Calculated properties

Compound; Symmetry; System; Theory; Remark; Result; lab value
zinc-blende GaP; F-43m; +1% uniaxial strain along [110]; r²SCAN; -; "hole conductivity effective mass (directional harmonic mean) 0.234 m_0; E(ε) − E(0) 0.856 meV/atom; σ (uniaxial, tension positive) 1.451 GPa"; unstrained GaP (F-43m): hole mass 0.67 m_e (300 K)
ordered In0.25Ga0.25Al0.5N; P3m1, No. 156; -; PBEsol; -; hole conductivity effective mass (directional harmonic mean) 0.740 m_0; -
ordered Ge2.5Si0.5N4; R-3m, No. 166; -1.2% uniaxial strain parallel to [1-100]; r²SCAN; doubtful; hole conductivity effective mass (directional harmonic mean) 0.768 m_0; -
Sb4 Si2 Sr3; C2/c, No. 15; -; LAK; -; hole conductivity effective mass (directional harmonic mean) 0.353 m_0; -
ordered Ge1.5Si1.5N4; P-6, No. 174; +2% (0001) biaxial strain; PBEsol; doubtful; "hole conductivity effective mass (directional harmonic mean) 2.226 m_0; E(ε) − E(0) 12.80 meV/atom"; -
α-gallium(III) oxide; R-3c, No. 167; +3% (0001) biaxial strain; PBEsol; -; "hole conductivity effective mass (directional harmonic mean) 1.601 m_0; average in-plane normal stress (+ tensile, − compressive) 12.78 GPa"; -
Ag1 Cu3 O2; Cmce, No. 64; -2% (001) biaxial strain; r²SCAN; -; "hole conductivity effective mass (directional harmonic mean) 0.530 m_0; E(ε) − E(0) 1.765 meV/atom; average in-plane normal stress (+ tensile, − compressive) -0.962 GPa"; -
ordered ZnSe0.5Te0.5; P3m1, No. 156; -; PBE; -; "hole conductivity effective mass (directional harmonic mean) 0.196 m_0; Hill shear modulus 23.54 GPa; Young's modulus E in the Hill approximation 60.94 GPa; c11 82.31 GPa; c12 36.03 GPa"; -
Br6 Ge1 K2; P21/c, No. 14; -; r²SCAN; doubtful; hole conductivity effective mass (directional harmonic mean) 1.838 m_0; -
ordered Hf0.25Ti0.75O2; Cmmm, No. 65; -3% (100) biaxial strain; GLLB-SC; -; hole conductivity effective mass (directional harmonic mean) 2.093 m_0; -
Al1 In2 O6 Y1; R3, No. 146; +0.8% uniaxial strain parallel to [0001]; PBE; doubtful; hole conductivity effective mass (directional harmonic mean) 2.463 m_0; -
ordered MoSe1.25S0.75; Cm, No. 8; -0.5% uniaxial strain parallel to [010]; LAK; -; hole conductivity effective mass (directional harmonic mean) 0.855 m_0; -